Calculated properties

With PBE+D3(BJ), we obtain for GaInS<sub>2</sub> (P-6m2) a calculated widest gap near the Fermi level of 1.048 eV and a calculated gap between filled and empty levels of 1.048 eV. Calculations on As<sub>3</sub>In<sub>5</sub>Sb<sub>2</sub> (Imm2) with DFT (PBE) yield a lattice constant a of 4.511 Å, a lattice constant b of 22.53 Å, a lattice constant c of 6.334 Å, a density of 5.377 g/cm³, a mean distance to the nearest neighbour of 2.712 Å and a shortest distance between two atoms of 2.675 Å. Calculations on a (010)-oriented surface of N<sub>5</sub>Nb<sub>3</sub>Ta<sub>2</sub> (Amm2) (7.4 Å film) with DFT (PBE) yield a mean distance to the nearest neighbour of 2.144 Å, a distance between the film's outermost nuclei of 5.716 Å and a shortest distance between two atoms of 2.050 Å. With DFT (PBE), we obtain for Sb on the Mg site (SbMg) in MgO (Fm-3m) (1 in 27) a substitution energy of 8.5 eV. Calculations on a two-dimensional crystal of HfS<sub>6</sub>Se<sub>2</sub>Sn<sub>3</sub> with rev-vdW-DF2 yield an electron affinity of 6.1 eV. Calculations on La<sub>2</sub>O<sub>9</sub>SiTi<sub>2</sub> (C2/m) with PBEsol0 yield a calculated widest gap near the Fermi level of 4.921 eV and a calculated gap between filled and empty levels of 4.921 eV. Calculations on a (110) thin film of O<sub>2</sub>Si (about 9 Å thick, with S for the outermost O) with DFT (PBEsol) yield a calculated band gap of 0.0 eV. With DFT (PBEsol), we obtain for LiNaNbO<sub>6</sub>Ta (R3) an energy of formation of -2.7 eV per atom.